Calculated properties

DFT (PBEsol) predicts that Li2BaAsP in Fmm2, orthorhombic has an elastic Debye temperature of 366.7 K.
DFT (PBEsol) predicts that ordered Mg0.5Cd0.5O in Pmmn, orthorhombic has an elastic Debye temperature of 500.2 K.
r2SCAN meta-GGA predicts that CdPbAsSb in Cm, monoclinic has an elastic Debye temperature of 160.6 K.
PET-MAD-S 1.6 (machine-learned potential) gives Rb2Ga2Se3S in P1, triclinic an elastic Debye temperature of 154.8 K.
DFT (PBEsol) gives Na2ZnPH in P2_1/m, monoclinic an elastic Debye temperature of 362.0 K.
DFT (PBEsol) predicts that AuCu2Zn in I-4m2, tetragonal has an elastic Debye temperature of 255.8 K.
MACE-MPA-0 (machine-learned potential) predicts that TiCoIr in Imma, orthorhombic has an elastic Debye temperature of 363.5 K.
DFT (PBEsol) gives Hf2TaGe6 in C222, orthorhombic an elastic Debye temperature of 396.5 K.
DFT (PBEsol) gives Ca2YAgSe4 in P2/m, monoclinic an elastic Debye temperature of 271.9 K.
HSEsol predicts that VZnCd2Ga3 in C2/m, monoclinic has an elastic Debye temperature of 338.6 K.
r2SCAN meta-GGA gives Zr5TiNbBi in Amm2, orthorhombic an elastic Debye temperature of 237.5 K.
PET-OMAD-S (machine-learned potential) gives LiSrP in Pnma, orthorhombic an elastic Debye temperature of 353.0 K.
DFT (PBEsol) predicts that Ta5Nb6Pd in Immm, orthorhombic has an elastic Debye temperature of 252.4 K.
DFT (PBEsol) predicts that BaNiO2 in P3_121, trigonal has an elastic Debye temperature of 308.3 K.
DFT (PBEsol) predicts that Hf3Rh2CuGaAl2 in Amm2, orthorhombic has an elastic Debye temperature of 352.4 K.
DFT (PBEsol) gives Hf2RuSi2 in C2/m, monoclinic an elastic Debye temperature of 400.6 K.